Calculated properties

gallium arsenide, vacancy-B pair (Vac_{Ga}–B_{Ga}), charge 0, spin 3/2, about Cs symmetry, nucleus: As with 3 Ga at 2.45 to 2.46 Å, 4.33 Å from the atom with the most spin
functional: PBEsol on HSE06 geometries
remark: the ground state is unsure; not a gapped ground state in this method; the isotropic part lacks core polarization; in a test radical the isotropic part was over 25% off the all-electron value
⁷⁵As isotropic hfcc: 93.5 MHz
⁷⁵As anisotropic HFCC (A∥ − A_iso)/2: 46.3 MHz

α-cristobalite SiO2(101) with 4.9 single silanols per nm², band of the Mo-O stretch of O bonded to Mo and Si (mixed with the Si-O stretch of O bonded to Mo and Si; one mode per cell) at the reacting site after the step O-MoCl4* + SiH4 → O-MoHCl3* + SiH3Cl (earlier: MoCl5 binds at O-H and loses Cl as HCl), 1.6 nm² cell
functional: r²SCAN+rVV10
remark: noisy force constants; the product may have lower forms
Cartesian interatomic force constant along the bond: 32.0 eV/Å²
band composition (share of the assigned motion): 52 %

amorphous Ga-Zn oxide (Ga:Zn = 5:1), O atom (bonded to 3 Ga; 3.56 Å from the defect) at interstitial H (charge +1; as a hydroxyl; nearest metals Ga at 2.5 Å, Ga at 2.5 Å, Ga at 2.8 Å, Zn at 3.1 Å and Zn at 3.3 Å)
functional: LAK on r²SCAN geometries
remark: such values missed their lab check; a learned potential made the glass
C_Q(¹⁷O): 5.89 MHz

reaction CoCp(CO)2* + H* → Co(CO)2* + CpH* on Si-terminated CoSi2(111) precovered with 8.1 H per nm², lateral cell area: 1.49 nm²
functional: RPBE//rev-vdW-DF2
remark: the layer has a lower arrangement that the search missed; the saddle has no imaginary mode on a rigid slab; a lower path, on which other bonds change too, may exist; the barrier may be too low, as DFT didn't follow the whole path; a lower path may have been missed; DFT didn't follow the whole path
reaction barrier referenced to the separately adsorbed reactants: 2.16 eV

luzonite Ga3AlAs4 (P-43m), Pb on Ga's site, an ordered alloy
functional: DD-RSH-CAM
nearest-neighbour Pb–As distance, charge state +1: 2.64 angstrom
displacement of Pb from the lattice site in charge state +1: 0.00 angstrom
nearest-neighbour Pb–As distance, charge state 0: 2.72 angstrom
displacement of Pb from the lattice site in charge state 0: 0.02 angstrom
nearest-neighbour Pb–As distance, charge state -1: 2.78 angstrom
displacement of Pb from the lattice site in charge state -1: 0.52 angstrom

hafnium oxide (Pca2_1, No. 29), Si-Si pair (Si_{Hf}–Si_{Hf}), charge -1, spin 1/2, about C1 symmetry, nucleus: O with 1 Si at 1.67 Å and 2 Hf at 2.05 to 2.24 Å, 1.67 Å from the atom with the most spin
functional: DD-PBE0 on HSE06 geometries
remark: this charge is never the stable one; the electron may be partly the host's own; the sign means little, as η is near 1
¹⁷O nuclear quadrupole coupling e²Qq/h: 3.56 MHz

W-doped Zn2SnO4 (P4122), 12.5% W_Zn, 3.1×10²¹ cm⁻³, periodic supercell, dopant charge state q = 0, site next to 6 O, undoped r2SCAN cell parameters, site point group 2, SOC not included
functional: LAK on r²SCAN geometries
remark: the same calculation in HSE06 missed its lab check
optical effective mass for E ∥ c (pure host, rigid bands, equal electron count): 0.566 m_e
rigid-band optical mass m*_opt perpendicular to c of the undoped crystal at matched electron density: 0.579 m_e

hydroxyl-terminated α-Al2O3(0001), 15.3 bridging OH per nm², reaction O-H* + (O)2ZrCl2* → (O)3ZrCl* + HCl (later ligand exchange; following O-H* + ZrCl4 → O-ZrCl3* + HCl and then O-H* + O-ZrCl3* → (O)2ZrCl2* + HCl; the grafted Zr is bonded to two O and one OH of the surface), lateral cell area of 1.37 nm²
functional: HSE06-D3(BJ)//r²SCAN+rVV10
remark: r2SCAN+rVV10 missed its lab check on barriers; a higher saddle may lie on the way; other bonds change too; the products lie above the transition state; the saddle covers only part of the step
Ea: 1.22 eV
overall barrier height, largest energy difference between any state and a later, higher one, counting desorption: 1.57 eV

aqueous conversion of [Ba(NH3)(OH)(H2O)5]⁺ (capped octahedral, singlet) to [Ba(NH3)(OH)(H2O)6]⁺ (dodecahedral, singlet), balanced with H2O(l)
functional: ωB97M-V/SMD//B3LYP-D4 with 12 explicit outer waters and a learned potential's vibrations
remark: not checked against measurements; unsure by about 10 kJ/mol
change in standard Gibbs free energy at 25 °C: 6.0 kJ mol⁻¹

C-type yttrium oxide, vacancy-N pair (Vac_{Y}–N_{O}), charge -3, spin 1/2, on the Y site with 6 O at a mean 2.28 Å, about C1 symmetry, nucleus: Y with 5 O at 2.12 to 2.40 Å and 1 N at 2.31 Å, 2.31 Å from the atom with the most spin
functional: DD-PBE0 on HSE06 geometries
remark: the isotropic part lacks core polarization
⁸⁹Y isotropic hyperfine coupling constant: -0.18 MHz
⁸⁹Y dipolar hyperfine coupling constant T (A∥ = A_iso + 2T): -1.74 MHz

the reaction CHCHNCH* → CHCHN* + CH* on Al-terminated NiAl(100)
functional: rev-vdW-DF2
remark: this method missed its lab check
ETS − EIS, with the adsorbed reactant as initial state: 0.67 eV

Pca2₁ ZrO2 with 6.25% Lu on cation sites, compensated by vacancies on 1.56% of O sites, uniform switching with polar-spacer interchange, (001) film, ε_biax = 0%, one quasirandom Zr30Lu2O63 cell
functional: r2SCAN meta-GGA
remark: the same calculation in r2SCAN+rVV10 missed its lab check; real films switch at far lower fields
Ec,int from the path's maximum slope, forward direction: 7.6 MV/cm
ideal coercive field from the steepest point of the switching energy profile, backward: 6.1 MV/cm